Computed values

| Formula | Space group | Case | Functional | Calculated minimum direct band gap [eV] |
|---|---|---|---|---|
| half-Heusler TiPtGe | F-43m | pressurized to 3 GPa | MS2 | 2.003 |